Simulation summary

1. In2GeF6 in C2/m: PET-OMat-S (machine-learned potential) (remark: without LO-TO splitting) highest optical phonon frequency at Γ 547 1/cm
2. K2ZrTaO6 in Fm-3m: N12 Voigt-Reuss-Hill Poisson ratio ν_VRH 0.259, vL (polycrystal) 7.314 km/s, aggregate shear-wave velocity VS 4.170 km/s, ΘD (elastic) 580.9 K
3. InAgTeSe in P2/m, on the lattice of YAgTeSe: hybrid DFT (HSE06) calculated VBM–CBM gap 0.0 eV
4. Ag7In intermetallic in Fmmm: DFT (PBEsol) cell volume per atom 17 A^3/atom